Within r²SCAN, the (101) surface of orthorhombic La3PtSn intermetallic in Pnma, no. 62 is found to have a WF of 2.41 eV.